HSE06 predicts that CaB4O7 (calcium tetraborate) (Pmn21) has a calculated lowest direct bandgap of 8.93 eV.